orthorhombic TmNi2RuBe2 (Cmmm), (150) surface, spin-restricted
functional: DFT (r2SCAN)
surface energy: 2.33 J/m²

D03 TaW3, (110) surface
functional: DFT (r2SCAN)
surface energy: 3.38 J/m²

hexagonal Hf6NiAlSb (P-6), (12-31) surface, spin-restricted
functional: DFT (r2SCAN)
surface energy: 2.00 J/m²

orthorhombic Sc3P (Cmcm), (130) surface
functional: DFT-PBEsol
surface energy: 1.37 J/m²

tetragonal ErCo2B2 (I4/mmm), (105) surface, spin-restricted
functional: DFT (r2SCAN)
surface energy: 2.37 J/m²

tetragonal LaYScAlO6 (P42/n), (001) surface
functional: DFT (r2SCAN)
surface energy: 1.92 J/m²

tetragonal MgPd2 (I4/mmm), (110) surface
functional: DFT (r2SCAN)
surface energy: 1.33 J/m²

orthorhombic CdZnOS (Pca21), (010) surface
functional: DFT (r2SCAN)
surface energy: 0.44 J/m²

tetragonal ZrTe (zirconium monotelluride) (I41md), (105) surface
functional: DFT (r2SCAN)
surface energy: 1.12 J/m²

orthorhombic Zr4Ta5Os2Al (Amm2), (013) surface
functional: DFT (r2SCAN)
surface energy: 2.51 J/m²

monoclinic Lu2HfTi3Ga3N3 (Cm), (010) surface
functional: DFT (r2SCAN)
surface energy: 1.92 J/m²

Er2OsIr (P4/mmm), (113) surface
functional: DFT (r2SCAN)
surface energy: 1.90 J/m²

rock-salt hafnium nitride, (100) surface
functional: DFT (r2SCAN)
surface energy: 1.67 J/m²

monoclinic NiTi2Te4 (C2/m), (101) surface
functional: DFT (r2SCAN)
surface energy: 0.29 J/m²

tetragonal ordered CaMgHf1.5Zr0.5O6 (P41), (102) surface
functional: DFT (r2SCAN)
surface energy: 1.59 J/m²

triclinic NbW9 (P-1), (01-1) surface
functional: DFT (r2SCAN)
surface energy: 3.77 J/m²

orthorhombic ZrNi2RuBe2 (Cmmm), (001) surface, spin-restricted
functional: DFT (r2SCAN)
surface energy: 2.53 J/m²

tetragonal Li3Zn2Be8B3O16 (P-4), (110) surface
functional: DFT (r2SCAN)
surface energy: 1.17 J/m²

cubic Sc6Tl2O (Fm-3m), (100) surface
functional: DFT (r2SCAN)
surface energy: 1.23 J/m²

β-tridymite SiO2 (P63/mmc), (20-21) surface
functional: DFT (r2SCAN)
remark: may be polar
surface energy: 1.63 J/m²
measured: SiO2 (phase not stated): mean surface energy 0.307 J/m² (silica)

monoclinic ordered In0.8Ga0.2N (P21), (101) surface
functional: DFT (r2SCAN)
surface energy: 1.67 J/m²

monoclinic Tl2Ge2O7 (C2/m), (110) surface
functional: DFT (r2SCAN)
surface energy: 0.71 J/m²

hexagonal Y3Ni2RuAl3 (P-62m), (20-21) surface, spin-restricted
functional: DFT (r2SCAN)
surface energy: 1.42 J/m²

orthorhombic ZrNi3Be2 (Cmmm), (041) surface, spin-restricted
functional: DFT (LDA)
surface energy: 2.66 J/m²